DFT results

cubic copper [Fm-3m, no. 225], cleavage fracture on a (111) plane decorated with Al_Cu substitutional defects, Al areal density 18.09 nm⁻², i.e. 1 per 2D primitive cell, uncharged cell, interlayer spacing 2.06 Å at the cut; r²SCAN (remark: this method missed its lab check); change in the relaxed work of separation per Al atom (its segregation energy from the crystal to the new surface, negative if it embrittles): -0.22 eV; relative change in the relaxed work of separation (from the pure crystal's): -20.1 %
cubic ruthenium monoaluminide [Pm-3m, no. 221], cleavage fracture on a (110) plane decorated with Al_Ru substitutional defects, 1 Al per 4 primitive cells of the plane (1.99 nm⁻²), neutral simulation cell, cut across the 2.11 Å gap between planes, mixed Ru/Al outer layer on both faces; r²SCAN (remark: not checked against measurements; r2SCAN probably overstates the clean faces' magnetism); change in the relaxed work of separation per Al atom (its segregation energy from the crystal to the new surface, negative if it embrittles): -0.99 eV; relative change in the relaxed work of separation (from the pure crystal's): -6.5 %; relaxed work of separation (both faces together): 4.55 J/m²
hexagonal ruthenium metal [P6_3/mmc, no. 194], cleavage fracture on a (0001) plane decorated with Al_Ru substitutional defects, aluminum sheet concentration 7.9/nm², equivalent to 1 in every 2 primitive planar cells, neutral supercell, split at an interlayer distance of 2.13 Å; RPBE on rescaled r²SCAN geometries (remark: the same calculation in r2SCAN missed its lab check; may be of another magnetic state); change in the relaxed work of separation per Al atom (its segregation energy from the crystal to the new surface, negative if it embrittles): -0.72 eV; relative change in the relaxed work of separation (from the pure crystal's): -18.2 %